Formula, Space group, Case, Method, Remark, Result
wurtzite GaN with 12.5% Be and 12.5% Ti on the cation sublattice, -, "zero external stress, random alloy modelled by one Ga36Be6Ti6N48 SQS", DFT-r2SCAN, not checked against measurements, k_t² 2.3 %
elementary step Si2H6* + * → SiH3SiH2* + H* on Mo(111), -, -, harmonic transition-state theory on r2SCAN+rVV10//rev-vdW-DF2, the same calculation in rev-vdW-DF2 missed its lab check on barriers; it probably has a faster way to split, "log₁₀ of the forward rate constant k_f (s⁻¹) at 200 °C 12.5; log₁₀ of the forward rate constant k_f (s⁻¹) at 300 °C 12.6; log₁₀ of the forward rate constant k_f (s⁻¹) at 400 °C 12.7; log10 of the reverse rate constant in s⁻¹ at 300 °C, per site at unit coverages -3.3; base-10 logarithm of the reactive sticking coefficient at 300 °C 0.0"
amorphous In-Ga-Zn oxide (In:Ga:Zn = 2:1:1), -, "Zn atom (bonded to 4 O; 3.58 Å from the defect) at an O vacancy (charge +2; the missing O was bonded to 1 In and 2 Ga; nearest metals Ga at 2.3 Å, In at 2.5 Å, Ga at 2.6 Å, In at 3.1 Å and In at 3.6 Å)", HSE06 on r2SCAN geometries, such values missed their lab check; a learned potential made the glass, QCC C_Q for Zn-67 33.3 MHz
C1 W2, #162, "Ni_C, lowest-energy inequivalent site", RPBE on r2SCAN geometries, not checked against measurements, "defect formation energy of dissolved Ni, carbon chemical potential from diamond, Ni from its bulk 3.51 eV"
gaseous SiF3(acac), -, name: (acetylacetonato)trifluorosilane, ωB97X-D3(BJ), -, net atomic charge of silicon in the Hirshfeld scheme 0.55 e; least positive fluorine partial atomic charge (Hirshfeld) -0.25 e; most positive fluorine Hirshfeld atomic charge -0.21 e; stockholder (Hirshfeld) charge of the coordinated acetylacetonate 0.12 e
interstitial Sc in amorphous SiO2, -, "q = +1, average of the lowest-energy sites of the cells", DFT-r2SCAN, this method missed its lab check; a learned potential made the glass, nearest-neighbor distance of Sc 1.88 angstrom
(100)-oriented CsCl-type RuAl surface ending in a layer of Al and carrying one O adatom per simulation cell, -, slab cell with in-plane area A = 142 Å^2, DFT-r2SCAN, not checked against measurements; a wider cell would probably scatter more, k∥-conserving fraction of electron reflection 0.79; interband reflection fraction for electrons 0.12
otherwise clean Si(001)-2×1, -, "reaction AsH2* → AsH* + H* (decomposition of an adsorbed fragment; the group's H moves to a surface Si atom that is two bonds from its site, and its As atom bonds to a surface Si atom that is two bonds from its site) at the two atoms of one dimer (Si-AsH2 and Si-H), 2.36 nm² cell", r2SCAN+rVV10, not checked against measurements; a bare dimer is flat rather than buckled in some state, reaction energy for forming the product at the most favourable site found -0.90 eV